Crystal	Space group	Method	Formation energy [eV atom⁻¹]
AlF₇ScTl	P-1	r2SCAN+rVV10	-3.68